Simulation summary

Formula  Symmetry  System  Theory  Remark  Result
trigonal SnSeTe  P-3m1, no. 164  under biaxial strain of -1.5% in the (0001) plane  DFT-LDA  -  computed band-gap energy 0.00 eV
cubic Hf3SiO8  P-43m, no. 215  -  mBJ  -  computed band-gap energy 6.10 eV
orthorhombic SnSi11  Pmm2, no. 25  -  HSE06 hybrid DFT  -  computed band-gap energy 0.76 eV
tetragonal LaAuSb2  P4/nmm, no. 129  constrained to the LaCoSb2 lattice  r2SCAN meta-GGA  without LO-TO splitting  highest-frequency Γ mode without LO–TO splitting 165 cm^-1
In4As3Sb  R3m  -0.5% biaxial strain in the (0001) plane  PET-OMAD-S (machine-learned potential)  -  E_strained − E_unstrained 0.474 meV/atom; ⟨σ∥⟩ (tension positive) -0.505 GPa
WTiMo2Te8  Pmm2  at 1.5 GPa  mBEEF  -  average DOS within approximately ±0.4 eV of the Fermi level 0.412 states/eV per atom
rhombohedral ordered MgSe0.5Te0.5  R-3m, no. 166  under biaxial strain of -1.6% in the (0001) plane  WC  -  average volume per atom 23.0 Å³ per atom
orthorhombic CdHfO3  Cmcm, no. 63  -  HSE06+BSE  -  n(589 nm) with excitonic effects 2.278
tetragonal La4CuGa  P4/mmm, no. 123  -  DFT (PBEsol)  -  bulk elastic modulus 32 GPa
orthorhombic AgAuSn8  C222, no. 21  under biaxial strain of +2% in the (100) plane  BEEF-vdW  doubtful: it relaxed to a cell whose proportions differ from the given one's by over 8%  average volume per atom 28.0 Å³ per atom
TiGe2  I4/mmm  -  DFT-LDA  without LO-TO splitting  highest-frequency Γ mode without LO–TO splitting 204 cm^-1
CaMgAsI  R-3m  -  r²SCAN+D3(BJ)  -  ΔHf -1.51 eV/atom
rhombohedral ScSbCr2O6  R3, no. 146  -  r2SCAN meta-GGA  not the ground state; doubtful: two programs disagree under PBEsol  maximum local spin moment 2.572 Bohr magnetons
hexagonal NbAuAl  P63/mmc, no. 194  -  r²SCAN-L  -  average volume per atom 16.8 Å³ per atom
cubic NbCo2Cu  Fm-3m, no. 225  -  PET-OMAD-S (machine-learned potential)  without LO-TO splitting  highest-frequency Γ mode without LO–TO splitting 240 cm^-1
tetragonal Mg4CuZn  I422, no. 97  -  HSE12  doubtful  average DOS within approximately ±0.2 eV of the Fermi level 0.247 states/eV per atom
rhombohedral NbAgCo3Ni  R3m, no. 160  -  MS0  -  average DOS within approximately ±0.2 eV of the Fermi level 0.562 states/eV per atom; electron spin polarization in an energy window around EF 1.11 %; maximum local spin moment 1.404 Bohr magnetons
trigonal Rb2ZrCl6  P-3m1, no. 164  -  CAM-B3LYP  -  computed minimum direct band gap 7.946 eV
triclinic In6Te3SeS2  P1, no. 1  -  SevenNet-l3i5+D3(BJ) (machine-learned potential)  -  average volume per atom 29.3 Å³ per atom
monoclinic RuSi  C2/m, no. 12  -  HSE06 hybrid DFT  -  average DOS within approximately ±0.2 eV of the Fermi level 0.538 states/eV per atom; average band velocity magnitude at EF 4.333 10⁵ m/s
TaAlB  Cmcm  on the lattice of MoAlB  r2SCAN meta-GGA  -  average DOS within approximately ±0.2 eV of the Fermi level 0.315 states/eV per atom; Drude plasma energy ħω_p averaged over directions 5.311 eV; product of resistivity and electron mean free path, averaged over directions 11.90 10⁻¹⁶ Ω m²
Re4S5Se3  P3m1  -  rVV10  -  softest optical mode frequency at q = 0 (negative if unstable) 15.97 cm^-1
rhombohedral Cs2RbGaF6  R-3, no. 148  -  HSE06 hybrid DFT  -  computed minimum direct band gap 8.554 eV
trigonal Ti3VC2Sn2  P3m1, no. 156  -  PET-OMAD-S (machine-learned potential)  -  GH 84.25 GPa; Hill Young's modulus EH 210.0 GPa; single-crystal elastic constant C11 244.9 GPa; single-crystal elastic constant C12 83.85 GPa; single-crystal elastic constant C13 86.78 GPa; single-crystal elastic constant C33 237.6 GPa
monoclinic TaNbWRu3  Pm, no. 6  -  DFT (PBEsol)  -  bulk elastic modulus 281 GPa
trigonal Ni2Ga2Sn  P-3m1, no. 164  under biaxial strain of -3% in the (0001) plane  CHGNet 0.3.0 (machine-learned potential)  -  softest optical mode frequency at q = 0 (negative if unstable) 61.00 cm^-1
orthorhombic Ti2TaMo3  Cmmm, no. 65  uniaxial strain ε = +1% along [100]  r²SCAN+SOC  -  average volume per atom 16.1 Å³ per atom
trigonal Sn3S5Te  P3m1, no. 156  -  r²SCAN+rVV10  without LO-TO splitting  highest-frequency Γ mode without LO–TO splitting 345 cm^-1
monoclinic LiSO3F  C2/m, no. 12  under biaxial strain of -0.75% in the (001) plane  CHGNet 0.3.0+D3(BJ) (machine-learned potential)  -  softest optical mode frequency at q = 0 (negative if unstable) 71.29 cm^-1
tetragonal BeCuAgGeS4  I-4, no. 82  -  DFT (PBEsol)  -  ΔHf -0.46 eV/atom
orthorhombic Na2Se  Fdd2, no. 43  -  r2SCAN meta-GGA  without LO-TO splitting  highest-frequency Γ mode without LO–TO splitting 220 cm^-1
orthorhombic ordered In0.6Ga0.4As  Imm2, no. 44  -  HLE16  -  computed band-gap energy 0.16 eV